Calculated properties

r2SCAN gives a Zn atom (bonded to 4 O; 2.29 Å from the defect) at interstitial H (charge -1; as H on metal; nearest metals Ga at 1.5 Å, Zn at 2.3 Å, Ga at 2.5 Å, Ga at 2.9 Å and Zn at 3.0 Å) in amorphous InGaZnO$_4$ (remark: such values missed their lab check; a learned potential made the glass; the structure isn't a minimum in HSE06; usually not the lowest form at this charge) a quadrupole coupling C_Q of ⁶⁷Zn of 12.8 MHz and a field-gradient asymmetry η of 0.31. ωB97M-V//ωB97X-D3(BJ) gives the gas-phase dissociative ionization e⁻ + Ir(MeCp)2 → Ir(MeCp)⁺ + MeCp + 2 e⁻ (remark: not checked against measurements) a thermochemical threshold energy at 0 K of 10.82 eV. RPBE ΔSCF on r²SCAN+rVV10 geometries gives an O atom (in Cl2OP; bonded to P, and to Cu of the surface) of reacted POCl3 (split into Cl2OP (on Cu) and Cl (on Cu)) on clean (111) surface of copper (adsorbate coverage of 1.14 per nm²) (remark: not checked against measurements; other products may be lower) a core-level O 1s binding-energy shift (relative to O bonded to P in gaseous POCl3, after adding the adsorbate-free surface's work function) of -2.82 eV. r²SCAN+rVV10 gives a 5-layer stack of WSe2 in AbA CaC BcB CaC AbA stacking (stacking notation starts at the bottom, capitals mark anions) (remark: not checked against measurements) a valence band maximum relative to the vacuum above (at Γ) of -5.122 eV, a share of the valence band maximum on layer 1 from the bottom of 8 %, a share of the valence band maximum on layer 2 from the bottom of 27 %, a share of the valence band maximum on layer 3 from the bottom of 31 %, a share of the valence band maximum on layer 4 from the bottom of 27 % and a share of the valence band maximum on layer 5 from the bottom of 8 %. r²SCAN on r²SCAN+rVV10 geometries predicts that a C atom (bonded to 2 H, C and Al; C-C 1.53 Å, C-Al 2.03 Å) of intact adsorbed AlEt3 on Mo(110) with one threefold-site O atom per two top-layer Mo atoms (2×1 periodicity) (adsorbate coverage of 0.89 per nm²) (remark: at best metastable, as a reacted form is lower) has a Bader charge of C (ground state) of -0.69 e, a Bader charge of C (with the core hole, counting its charge) of -1.31 e and an adsorbate's gain of Bader electrons with the core hole (which overstates the charge transfer) of 0.47. HSE06 on r²SCAN+rVV10 geometries predicts that a free-standing (011) film of 4 cation layers cut from polar orthorhombic (Pca21) ZrO2 (polar axis c, with 1 × (OH⁻ added on the positive face and H⁺ added on the negative face) per 38 Å² cell) (remark: not checked against measurements) has a surface energy (mean of both faces, relative to the crystal and free H2O at 0 K) of 0.94 J/m², an energy relative to the bulk monoclinic (P21/c) phase and free H2O at 0 K of 619.2 meV per cation and an energy of the crystal that it was cut from relative to the bulk monoclinic (P21/c) phase of 62.7 meV per cation. harmonic transition-state theory on RPBE//rev-vdW-DF2 gives the reaction dmpd* → CH3C(CH)CHC(CH2)CH3* + H* on Ru(0001) (dmpd: 2,4-dimethylpentadienyl) a log10 of the forward rate constant in s⁻¹ (200 °C) of 10.5, a log10 of the forward rate constant in s⁻¹ (300 °C) of 11.0, a log10 of the forward rate constant in s⁻¹ (400 °C) of 11.3 and a log10 of the backward rate constant in s⁻¹ (300 °C, per site at unit coverages) of 6.8. rev-vdW-DF2 predicts that CH$_2$CCHC on Al-terminated θ-CuAl$_2$(001) (remark: the surface itself rearranges) has a net Bader charge on the adsorbate of -3.16 e, a work function change on adsorption (one adsorbate per 1.46 nm²) of -0.09 eV and a highest harmonic wavenumber of the adsorbate of 2965 cm-1.